LC-ωPBE-D3(BJ)/SMD//B3LYP-D4 predicts that the aqueous cleavage of the Si-O bond of Si(NHSiH3)(OSiH3)(OH)-OSiH3 (a cluster model of silicon oxynitride) by H3PO4 (3 further explicit waters, etchant at 1 mol/L, associative path) (remark: this method missed its lab check) has a Gibbs energy barrier at 25 °C (largest rise from the reactants or any minimum reached first) of 69.7 kJ/mol and a log10 of the Eyring rate per bond in s⁻¹ (25 °C, 1 mol/L of etchant) of 0.6. PBE0-D3(BJ)/SMD//B3LYP-D4 gives the aqueous oxidation of the Ge-Si bond of GeH-Si at a corner of a ten-atom cage cut from silicon and capped with H, as on a (111) face, with Si elsewhere (a cluster model of SiGe) by peracetic acid (3 further explicit waters, etchant at 1 mol/L, multistep oxidation) (remark: this method missed its lab check; ωB97M-V's barriers for Ge and SiGe are far above those from measured etch rates) a Gibbs energy barrier at 25 °C (largest rise from the reactants or any minimum reached first) of 99.9 kJ/mol and a log10 of the Eyring rate per bond in s⁻¹ (25 °C, 1 mol/L of etchant) of -4.7. ωB97M-V/SMD//B3LYP-D4 gives the aqueous oxidation of the Ge-Ge bond of GeHF2-GeH3 (a cluster model of germanium) by peracetic acid (3 further explicit waters, etchant at 1 mol/L, multistep oxidation) (remark: this method missed its lab check; ωB97M-V's barriers for Ge and SiGe are far above those from measured etch rates) a Gibbs energy barrier at 25 °C (largest rise from the reactants or any minimum reached first) of 115.6 kJ/mol, a log10 of the Eyring rate per bond in s⁻¹ (25 °C, 1 mol/L of etchant) of -7.5 and a log10 of the second-order Eyring rate constant per bond in L mol⁻¹ s⁻¹ (25 °C, dilute limit) of -7.5. ωB97M-V/SMD//B3LYP-D4 gives Si–N bond scission by aqueous HF/CH3COOH in the SiN_x model cluster Si(NH<sub>2</sub>)<sub>3</sub>-NH<sub>2</sub> (3 further explicit waters, etchant at 1 mol/L, its parts already together, an alternative to the lowest path found, associative path) (remark: this method missed its lab check; ωB97M-V's Si-N barriers are far below those from measured etch rates) a Gibbs energy barrier at 25 °C (largest rise from the reactants or any minimum reached first) of 39.4 kJ/mol. ωB97M-V/C-PCM//B3LYP-D4 gives the aqueous oxidation of the Si-Si bond of Si(SiH3)(CH3)(OH)-SiH3 (a cluster model of silicon with carbon) by peracetic acid (3 further explicit waters, etchant at 1 mol/L, multistep oxidation) (remark: this method missed its lab check) a Gibbs energy barrier at 25 °C (largest rise from the reactants or any minimum reached first) of 103.7 kJ/mol and a log10 of the Eyring rate per bond in s⁻¹ (25 °C, 1 mol/L of etchant) of -5.4. ωB97M-V/SMD//B3LYP-D4 gives the aqueous oxidation of the Si-Si bond of Si(SiH3)(CH3)(OH)-SiH3 (a cluster model of silicon with carbon) by H2O2 (3 further explicit waters, etchant at 1 mol/L, multistep oxidation) (remark: this method missed its lab check) a Gibbs energy barrier at 25 °C (largest rise from the reactants or any minimum reached first) of 119.2 kJ/mol, a log10 of the Eyring rate per bond in s⁻¹ (25 °C, 1 mol/L of etchant) of -8.1 and a log10 of the second-order Eyring rate constant per bond in L mol⁻¹ s⁻¹ (25 °C, dilute limit) of -8.1. PBE0-D3(BJ)/SMD//B3LYP-D4 gives the aqueous cleavage of the Si-O bond of Si(CH3)3-OSiH3 (a cluster model of a low-k organosilicate) by water (helped by H2SO4) (3 further explicit waters, etchant at 1 mol/L, its parts already together, an alternative to the lowest path found, direct path with no adduct) (remark: this method missed its lab check) a Gibbs energy barrier at 25 °C (largest rise from the reactants or any minimum reached first) of 98.6 kJ/mol. LC-ωPBE-D3(BJ)/SMD//B3LYP-D4 gives the wet-etch reaction in which aqueous OH⁻ breaks the Si-Si bond of silicon modeled as a Si(SiH<sub>3</sub>)F<sub>2</sub>-SiH<sub>3</sub> cluster (3 further explicit waters, etchant at 1 mol/L, associative path) (remark: this method missed its lab check) a Gibbs energy barrier at 25 °C (largest rise from the reactants or any minimum reached first) of 59.8 kJ/mol and a log10 of the Eyring rate per bond in s⁻¹ (25 °C, 1 mol/L of etchant) of 2.3. LC-ωPBE-D3(BJ)/SMD//B3LYP-D4 predicts that the aqueous reaction SiF<sub>3</sub>-NHSiH<sub>3</sub> + NH<sub>2</sub>O⁻ (Si–N scission, SiN_x cluster model) (3 further explicit waters, etchant at 1 mol/L, associative path) (remark: this method missed its lab check; ωB97M-V's Si-N barriers are far below those from measured etch rates) has a Gibbs energy barrier at 25 °C (largest rise from the reactants or any minimum reached first) of 40.5 kJ/mol and a log10 of the Eyring rate per bond in s⁻¹ (25 °C, 1 mol/L of etchant) of 5.7. DLPNO-CCSD(T)/CBS//B3LYP-D4 plus ωB97M-V/SMD solvation gives the wet-etch reaction in which aqueous NH<sub>2</sub>O⁻ breaks the Si-Si bond of silicon modeled as a SiH<sub>2</sub>(SiH<sub>3</sub>)-SiH<sub>3</sub> cluster (3 further explicit waters, etchant at 1 mol/L, associative path) (remark: this method missed its lab check) a Gibbs energy barrier at 25 °C (largest rise from the reactants or any minimum reached first) of 73.2 kJ/mol and a log10 of the Eyring rate per bond in s⁻¹ (25 °C, 1 mol/L of etchant) of 0.0. ωB97M-V/C-PCM//B3LYP-D4 predicts that the aqueous cleavage of the Si-C bond of Si(OH)3-CH(SiH3)2 (a cluster model of SiC or SiCO) by OH⁻ (3 further explicit waters, etchant at 1 mol/L, associative path) (remark: this method missed its lab check) has a Gibbs energy barrier at 25 °C (largest rise from the reactants or any minimum reached first) of 71.1 kJ/mol and a log10 of the Eyring rate per bond in s⁻¹ (25 °C, 1 mol/L of etchant) of 0.3. PBE0-D3(BJ)/SMD//B3LYP-D4 gives the aqueous cleavage of the Si-O bond of Si(OSiH3)2(NH2)-OSiH3 (a cluster model of silicon oxynitride) by HF with H3O⁺ (3 further explicit waters, etchant at 1 mol/L, its parts already together, an alternative to the lowest path found, associative path) (remark: this method missed its lab check) a Gibbs energy barrier at 25 °C (largest rise from the reactants or any minimum reached first) of 47.4 kJ/mol. DLPNO-CCSD(T)/CBS//B3LYP-D4 plus ωB97M-V/SMD solvation gives the aqueous cleavage of the Si-C bond of Si(OH)3-C≡CH (a cluster model of a low-k film, as made or after a plasma) by HF2⁻ (3 further explicit waters, etchant at 1 mol/L, an alternative to the lowest path found, associative path) (remark: this method missed its lab check) a Gibbs energy barrier at 25 °C (largest rise from the reactants or any minimum reached first) of 66.6 kJ/mol. ωB97M-V/C-PCM//B3LYP-D4 gives the aqueous cleavage of the Si-F bond of Si(OSiH3)(OH)2-F (a cluster model of fluorinated SiO2) by acid hydrolysis with H3O⁺ (3 further explicit waters, etchant at 1 mol/L, associative path) (remark: this method missed its lab check; probably too high, as the hydronium must stay beside the bond) a Gibbs energy barrier at 25 °C (largest rise from the reactants or any minimum reached first) of 114.0 kJ/mol and a log10 of the Eyring rate per bond in s⁻¹ (25 °C, 1 mol/L of etchant) of -7.2. ωB97M-V/SMD//B3LYP-D4 gives the aqueous cleavage of the Si-F bond of Si(OSiH3)3-F (a cluster model of fluorinated SiO2) by water (helped by NH3) (3 further explicit waters, etchant at 1 mol/L, associative path) (remark: this method missed its lab check) a Gibbs energy barrier at 25 °C (largest rise from the reactants or any minimum reached first) of 47.7 kJ/mol, a log10 of the Eyring rate per bond in s⁻¹ (25 °C, 1 mol/L of etchant) of 4.4 and a log10 of the second-order Eyring rate constant per bond in L mol⁻¹ s⁻¹ (25 °C, dilute limit) of 4.4. ωB97M-V/C-PCM//B3LYP-D4 gives H<sub>2</sub>O<sub>2</sub>-mediated V–O bond scission in the V<sub>2</sub>O<sub>5</sub> model cluster VO(OH)<sub>2</sub>-OVO(OH)<sub>2</sub> in water without cleavage of the etchant's O–O bond (3 further explicit waters, etchant at 1 mol/L, a path on which the metal first binds the new group) (remark: this method missed its lab check; the metal has fewer neighbors than in many solids, so may react far more easily than its film; the metal may hold too few waters; ωB97M-V's barriers on metals are below measured ones; forms with a further bridge, which can be much lower, were left out) a Gibbs energy barrier at 25 °C (largest rise from the reactants or any minimum reached first) of 58.8 kJ/mol and a log10 of the Eyring rate per bond in s⁻¹ (25 °C, 1 mol/L of etchant) of 2.5.